First-principles data

transition-state theory on r2SCAN+rVV10 predicts that the reaction [C2H3O2]* + HfCp(OMe)3 → OMe* + [C2H3O2]Hf(C5H5)(OMe)2 (HfCp(OMe)3 = (cyclopentadienyl)trimethoxohafnium) at a full inhibitor layer of acetic acid (bound by AcOH + OH* → C2H3O2* + H2O; 3.4 per nm²) on amorphous SiO2 with 4.1 OH/nm² (in-plane cell area 1.45 nm², pressure of the gas 10 Pa) (remark: not checked against measurements; one patch of a glass that a learned potential made; the slab has a lower form; with estimated vibrations) has a log10(net TOF / s⁻¹) at 150 °C, without competing reactions of -5.3, a log10(net TOF / s⁻¹) at 250 °C, without competing reactions of -5.3 and a log10(net TOF / s⁻¹) at 350 °C, without competing reactions of -5.3.